Crystal & Space group & System & Method & Remark & Result \\
\hline
Mo2W3Ta2 & C2/m & neutral W vacancy (next to 2 Mo, 4 Ta and 2 W), 28-atom cell & r²SCAN+SOC & - & density of states within about 0.4 eV of the Fermi level 0.554 states/eV per atom \\
Mo5Nb2Ti & I4/mmm & Cr substitutional on Mo (next to 2 Mo, 4 Nb and 2 Ti), 5% Cr & WC & doubtful: the k-mesh, or the interpolation on it, may be too coarse & density of states within about 0.4 eV of the Fermi level 0.809 states/eV per atom \\
MoZrTi2Se8 & - & neutral Se vacancy (next to 1 Mo and 2 Ti) in a sheet, 24-atom cell & r²SCAN & - & density of states within about 0.4 eV of the Fermi level 0.289 states/eV per atom; spin polarisation near the Fermi level 27.09 %; net spin moment of the cell 5.987 μB; largest spin moment on one atom 1.952 μB \\
Ir2BaB2 & I4/mmm & Cl substitutional on B, 1 in 10 & r²SCAN & - & density of states within about 0.4 eV of the Fermi level 0.280 states/eV per atom \\
InNb4SiC2 & P-6m2 & - & mBEEF & - & density of states within about 0.4 eV of the Fermi level 0.428 states/eV per atom \\
Pd5Ba & P6/mmm & Au substitutional on Pd (8-fold site), 1 in 30 & GGA-PBEsol & - & density of states within about 0.4 eV of the Fermi level 0.847 states/eV per atom \\
Sn2TaS4Se2 & P-3m1 & Al substitutional on Sn, 1 in 8 & rVV10 & - & density of states within about 0.4 eV of the Fermi level 0.370 states/eV per atom \\
AlPtSc & Pnma & - & HSE & - & density of states within about 0.4 eV of the Fermi level 0.371 states/eV per atom \\
HfScN2 & R-3m & - & r²SCAN & - & density of states within about 0.4 eV of the Fermi level 0.207 states/eV per atom \\
Ta2SnSe4 & Cm & neutral Se vacancy (3-fold site), 35-atom cell & r²SCAN & - & density of states within about 0.4 eV of the Fermi level 0.349 states/eV per atom \\
Hf2Ge & P-62m & neutral Hf vacancy (11-fold site), 27-atom cell & HSE & - & density of states within about 0.4 eV of the Fermi level 0.496 states/eV per atom \\
Mg2Rh & Cmcm & neutral N interstitial, 36-atom cell & r²SCAN & - & density of states within about 0.4 eV of the Fermi level 0.284 states/eV per atom \\